DFT results

According to r²SCAN, an O atom (bonded to 2 Ga and 1 Zn; 2.58 Å from the defect) at interstitial H (charge -1; as H on metal; nearest metals Zn at 1.7 Å, Zn at 1.9 Å, Zn at 2.1 Å, Ga at 2.7 Å and Zn at 2.7 Å) in low-density a-InGaZnO<sub>4</sub> model with ρ = 5.53 g·cm⁻³ (remark: such values missed their lab check; a learned potential made the glass; usually not the lowest form at this charge) has a ¹⁷O quadrupolar coupling constant C_Q of 5.79 MHz and an electric field gradient asymmetry parameter of 0.48.